First-principles data

| Compound | Case | Functional | Remark | Result |
|---|---|---|---|---|
| amorphous InGaZnO_x (In/Ga/Zn molar ratio 1/1/2) | O atom (bonded to 1 In, 2 Ga and 1 Zn; 3.14 Å from the defect) at interstitial H (charge -1; as H on metal; nearest metals Zn at 1.7 Å, Ga at 1.7 Å, Zn at 2.6 Å, Ga at 3.2 Å and In at 3.3 Å) | HSE06 on r2SCAN geometries | such values missed their lab check; a learned potential made the glass; usually not the lowest form at this charge; includes a lasting rearrangement of the glass | ¹⁷O quadrupole coupling constant (C_Q) 2.79 MHz |
| am-In2O3 | O atom (bonded to 3 In; 3.61 Å from the defect) at interstitial H (charge -1; as a hydroxyl; nearest metals In at 2.6 Å, In at 2.7 Å, In at 2.8 Å, In at 3.5 Å and In at 3.6 Å) | HSE06 on r2SCAN geometries | such values missed their lab check; a learned potential made the glass; the structure isn't a minimum in HSE06; it may ionize in a larger cell; metals trap two of the electrons, and in HSE06 such forms are almost never as stable as charge +1; includes a lasting rearrangement of the glass | ¹⁷O quadrupole coupling constant (C_Q) 5.86 MHz |
| amorphous In-Ga-Zn oxide (In:Ga:Zn = 2:3:1) | O atom (bonded to 2 In and 2 Ga; to 1 In and 2 Ga without the defect; 2.42 Å from the defect) at interstitial H (charge -1; as H on metal; nearest metals Ga at 1.9 Å, Ga at 2.0 Å, In at 2.0 Å, Zn at 2.6 Å and In at 3.3 Å) | LAK on r2SCAN geometries | such values missed their lab check; a learned potential made the glass; usually not the lowest form at this charge | ¹⁷O quadrupole coupling constant (C_Q) 3.96 MHz |
| amorphous In-Zn-O with In:Zn = 5:1 | O atom (bonded to 3 In and 1 Zn; to 2 In and 1 Zn without the defect; 3.45 Å from the defect) at an O vacancy (charge +2; the missing O was bonded to 4 In; nearest metals In at 2.4 Å, In at 2.4 Å, In at 2.6 Å, In at 2.7 Å and In at 3.6 Å) | HSE06 on r2SCAN geometries | such values missed their lab check; a learned potential made the glass | ¹⁷O quadrupole coupling constant (C_Q) 5.41 MHz |
| amorphous InGaZnO_x (In/Ga/Zn molar ratio 1/2/1) | O atom (bonded to 1 Ga and 3 Zn; to 1 Ga and 2 Zn without the defect; 2.75 Å from the defect) at interstitial H (charge -1; as H on metal; nearest metals Zn at 1.6 Å, Ga at 1.8 Å, Ga at 2.6 Å, Ga at 3.2 Å and In at 3.2 Å) | r2SCAN meta-GGA | such values missed their lab check; a learned potential made the glass; usually not the lowest form at this charge; includes a lasting rearrangement of the glass | ¹⁷O quadrupole coupling constant (C_Q) -3.45 MHz; asymmetry parameter of the nuclear quadrupole interaction 0.68 |
| amorphous In-Ga-O with In:Ga = 1:2 | O atom (bonded to 3 Ga; 2.86 Å from the defect) at an O vacancy (charge +2; the missing O was bonded to 3 Ga; nearest metals Ga at 1.9 Å, Ga at 2.1 Å, Ga at 2.4 Å, Ga at 3.1 Å and In at 3.3 Å) | HSE06 on r2SCAN geometries | such values missed their lab check; a learned potential made the glass | ¹⁷O quadrupole coupling constant (C_Q) 6.04 MHz |
| amorphous In-Zn oxide (In:Zn = 1:3) | O atom (bonded to 4 Zn at 1.91 to 2.03 Å), defect-free, quenched sample 5 | r2SCAN with semicore states | such values missed their lab check; a learned potential made the glass | ¹⁷O quadrupole coupling constant (C_Q) 1.12 MHz |
| amorphous Ga-Zn-O with Ga:Zn = 5:1 | O atom (bonded to 2 Ga and 1 Zn; 2.76 Å from the defect) at an O vacancy with one H 2.0 Å away (charge -1; as H on metal; the missing O was bonded to 3 Ga; the metals nearest to the vacant site are Ga at 1.2 Å, Ga at 1.5 Å, Ga at 2.9 Å, Ga at 3.3 Å and Ga at 3.5 Å) | LAK on r2SCAN geometries | such values missed their lab check; a learned potential made the glass; metals trap two of the electrons; includes a lasting rearrangement of the glass | ¹⁷O quadrupole coupling constant (C_Q) -5.32 MHz |
| amorphous In-Zn oxide (In:Zn = 1:5) | O atom (bonded to 4 Zn; 3.17 Å from the defect) at an O vacancy holding two H (charge +2; as one H on metal and a hydroxyl; the missing O was bonded to 4 Zn; nearest metals Zn at 1.9 Å, Zn at 2.0 Å, Zn at 2.2 Å, Zn at 2.4 Å and Zn at 2.7 Å) | HSE06 on r2SCAN geometries | such values missed their lab check; a learned potential made the glass | ¹⁷O quadrupole coupling constant (C_Q) 3.25 MHz |
| amorphous InGaZnO_x (In/Ga/Zn molar ratio 1/3/6) | O atom (bonded to 1 Ga and 3 Zn; 3.16 Å from the defect) at an O vacancy holding one H (charge +1; as H on metal; the missing O was bonded to 4 Zn; nearest metals Zn at 1.8 Å, Zn at 2.1 Å, Zn at 2.7 Å, Zn at 2.8 Å and Ga at 3.5 Å) | HSE06 on r2SCAN geometries | such values missed their lab check; a learned potential made the glass | ¹⁷O quadrupole coupling constant (C_Q) 0.98 MHz |
| amorphous Ga-Zn-O with Ga:Zn = 1:1 | O atom (bonded to 1 Ga and 2 Zn at 1.82 to 1.93 Å), quenched, defect-free, sample ID 6 | r2SCAN with semicore states | such values missed their lab check; a learned potential made the glass | ¹⁷O quadrupole coupling constant (C_Q) 4.96 MHz |
| amorphous In-Ga oxide (In:Ga = 3:1) | O atom (bonded to 1 In and 2 Ga; to 2 Ga without the defect; 3.70 Å from the defect) at interstitial H (charge +1; as a hydroxyl; nearest metals Ga at 2.2 Å, In at 2.6 Å, In at 3.0 Å, Ga at 3.1 Å and In at 3.2 Å) | r2SCAN meta-GGA | such values missed their lab check; a learned potential made the glass | ¹⁷O quadrupole coupling constant (C_Q) 4.50 MHz; asymmetry parameter of the nuclear quadrupole interaction 0.70 |
| amorphous InGaZnO4 with a low mass density of 4.75 g cm⁻³ | O atom (bonded to 1 In, 1 Ga and 1 Zn; 3.67 Å from the defect) at interstitial H (charge +1; as a hydroxyl; nearest metals Ga at 2.4 Å, Zn at 2.6 Å, In at 2.7 Å, Ga at 3.2 Å and Zn at 3.3 Å) | r2SCAN meta-GGA | such values missed their lab check; a learned potential made the glass; includes a lasting rearrangement of the glass | ¹⁷O quadrupole coupling constant (C_Q) 4.37 MHz; asymmetry parameter of the nuclear quadrupole interaction 0.56 |
| amorphous InGaZnO_x (In/Ga/Zn molar ratio 1/4/1) | O atom (bonded to 2 Ga and 1 Zn; 4.00 Å from the defect) at an O vacancy (charge 0; the missing O was bonded to 2 Ga and 1 Zn; nearest metals Ga at 1.5 Å, Ga at 1.6 Å, Zn at 2.2 Å, Zn at 3.6 Å and Zn at 3.6 Å) | HSE06 on r2SCAN geometries | such values missed their lab check; a learned potential made the glass | ¹⁷O quadrupole coupling constant (C_Q) 5.91 MHz |
| amorphous In-Zn-O with In:Zn = 1:2 | O atom (bonded to 2 In and 2 Zn; 3.44 Å from the defect) at an O vacancy (charge 0; the missing O was bonded to 4 Zn; nearest metals Zn at 1.4 Å, Zn at 1.6 Å, Zn at 1.7 Å, Zn at 2.3 Å and Zn at 3.1 Å) | LAK on r2SCAN geometries | such values missed their lab check; a learned potential made the glass | ¹⁷O quadrupole coupling constant (C_Q) 1.58 MHz |
| amorphous In-Ga-O with In:Ga = 2:1 | O atom (bonded to 2 In and 1 Ga; 3.37 Å from the defect) at an O vacancy with one H 2.6 Å away (charge -1; as H on metal; the missing O was bonded to 2 In and 1 Ga; the metals nearest to the vacant site are In at 1.4 Å, In at 1.9 Å, Ga at 2.2 Å, In at 3.4 Å and In at 3.4 Å) | LAK on r2SCAN geometries | such values missed their lab check; a learned potential made the glass; metals trap two of the electrons, and in HSE06 such forms are almost never as stable as charge +1 | ¹⁷O quadrupole coupling constant (C_Q) 5.31 MHz |